DFT results

Pd9InSb2 (P-3m1) by DFT (PBEsol) → lowest q = 0 optical phonon frequency ν_opt (minus sign if imaginary) 28.77 1/cm
AlAgTe2 (Pmn2_1), (100) biaxial strain, ε = +0.8% by rev-vdW-DF2 → density of states within about 0.2 eV of the Fermi energy 0.033 states/eV per atom, elastic strain energy 0.819 meV/atom, avg. in-plane stress (+ = tension) 0.521 GPa